Calculated properties

Compound, Symmetry, System, Functional, Remark, Surface formation energy [J/m²], observed
TiTaO4(0 1 0) surface, "Cmmm, No. 65", t_film = 13.6 Å, vdW-DF-C09, doubtful: it includes the strain energy of another functional's geometry, 0.88, -
ZnHgCdSe3(11-20) surface, "P3m1, No. 156", t_film = 8.4 Å, PW91, doubtful: it includes the strain energy of another functional's geometry, 0.18, -
L10 AgAu, P4/mmm, "(101) surface, 9.6 Å film", PBE, -, 0.77, -
CrB-type CaSi(0 0 1) surface, -, t_film = 5.8 Å, r2SCAN, doubtful: it includes the strain energy of another functional's geometry, 0.97, -
Be2CaGe2(1 0 0) surface, "P4/nmm, No. 129", t_film = 10.1 Å, PET-OMAD-S (machine-learned potential), -, 0.97, -
ordered Cd0.8Hg0.2S(1 0 0) surface, "I-4m2, No. 119", t_film = 4.2 Å, PET-OMAD-S (machine-learned potential), -, 0.32, -
Cd3SeTe2(0 1 0) surface, "Imm2, No. 44", t_film = 13.5 Å, LDA, doubtful: it includes the strain energy of another functional's geometry, 0.33, -
epsilon-TaN(10-10) surface, "P-62m, No. 189", t_film = 7.5 Å, PBEsol, -, 3.01, -
ordered Ga0.5Al0.5P(11-20) surface, "P3m1, No. 156", t_film = 3.8 Å, PBEsol, -, 0.73, -
L11 CuNi(10-10) surface, "R-3m, No. 166", t_film = 5.0 Å, MEAM (force field), -, 1.59, -
dhcp Co(0001) surface, -, t_film = 13.9 Å, MACE-MPA-0 (machine-learned potential), -, 2.24, "Co (phase not stated): mean surface energy = 2.282 J/m² (high temperature, printed temperature unit doubtful)"
BiLuLi2S4(0 1 0) surface, "C2/m, No. 12", t_film = 9.6 Å, PW91, doubtful: it includes the strain energy of another functional's geometry, 0.82, -
B2 AlNi(1 1 0) surface, -, t_film = 6.1 Å, PW91, doubtful: it includes the strain energy of another functional's geometry, 1.54, -
CsCl-type PdMg(1 1 0) surface, "Pm-3m, No. 221", t_film = 11.3 Å, PBE, -, 1.08, -
TiGeSb(1 0 0) surface, "P4/nmm, No. 129", t_film = 7.4 Å, PBEsol, -, 1.45, -
Ga2InP3(0 1 0) surface, "Imm2, No. 44", t_film = 17.7 Å, revPBE, doubtful: it includes the strain energy of another functional's geometry, 0.60, -
Pt3SrBa2Sb3(10-10) surface, "R32, No. 155", t_film = 4.5 Å, PET-OMat-S (machine-learned potential), -, 0.47, -
WC-type TaC(11-20) surface, -, t_film = 6.1 Å, MACE-MPA-0 (machine-learned potential), -, 2.26, TaC (phase not stated): mean surface energy = 1.29 J/m² (1373 K)
ordered TaW0.5Mo1.5(0 1 0) surface, "Amm2, No. 38", t_film = 6.9 Å, EAM (force field), -, 2.20, -
HgSiN2(11-20) surface, "P3m1, No. 156", t_film = 7.8 Å, PET-OMat-S (machine-learned potential), "doubtful: the cells may differ in a second way, such as a distortion that only some of them made, so their differences needn't come from the stated change", -0.68, -
3C-AlN(1 1 0) surface, -, t_film = 9.3 Å, PBEsol, -, 2.42, -
WC-type NbN(11-20) surface, -, t_film = 8.8 Å, r2SCAN+rVV10, doubtful: it includes the strain energy of another functional's geometry, 3.55, -
CuPt-ordered InP0.5As0.5(11-20) surface, -, t_film = 8.5 Å, PET-OMat-S (machine-learned potential), -, 0.49, -
ordered Mg0.5Zn0.5O(0 0 1) surface, "I41/amd, No. 141", t_film = 6.5 Å, LDA, doubtful: it includes the strain energy of another functional's geometry, 1.10, -
gamma-Ni(0 0 1) surface, -, t_film = 10.4 Å, CHGNet 0.3.0 (machine-learned potential), -, 1.95, Ni (Fm-3m): mean surface energy = 1.73 J/m²
ordered Sn0.5Si0.5O2(1 0 0) surface, "P-421m, No. 113", t_film = 4.4 Å, LDA, -, 0.91, -
rock salt BaS(1 1 0) surface, "Fm-3m, No. 225", t_film = 6.7 Å, PBEsol, -, 0.79, -
MgCaGe2Si2(11-20) surface, "R3m, No. 160", t_film = 5.8 Å, PBEsol, -, 0.87, -
ordered Ge0.5Si0.5O2(1 1 0) surface, "C2221, No. 20", t_film = 10.2 Å, vdW-DF-cx, doubtful: it includes the strain energy of another functional's geometry, 1.08, -
CoNiAl2, P4/mmm, "(110) surface, 8.0 Å film", SevenNet-l3i5 (machine-learned potential), -, 1.57, -
hcp Re, P63/mmc, "(11-20) surface, 8.3 Å film", r2SCAN, doubtful: it includes the strain energy of another functional's geometry, 3.23, -
ordered Sc0.5Al0.5N(11-20) surface, "P3m1, No. 156", t_film = 6.7 Å, vdW-DF-C09, doubtful: it includes the strain energy of another functional's geometry, 1.89, -